formula & space group & theory & net magnetic moment μ [μB/atom] \\
\hline
Cl6 Rb1 Ru1 Zn1 & #149 & r2SCAN+rVV10 & 0.11 \\
MnPd7 & Fm-3m & r2SCAN meta-GGA & 0.80 \\
Sr4CuFe3O12 & Im-3m & r2SCAN+U & 0.50 \\
Ir5 Ru1 V2 & #38 & r2SCAN meta-GGA & 0.00 \\
Br6 In2 Pb1 Tl1 & #146 & r2SCAN+rVV10 & 0.00 \\
Hg1 Rb2 Se8 U3 & #1 & r2SCAN+rVV10 & 0.14 \\
Cs2TiI4 & Fmmm & r2SCAN+U+rVV10 & 0.00 \\
Ba1 Co1 F6 Li1 & #14 & r2SCAN+U & 0.00 \\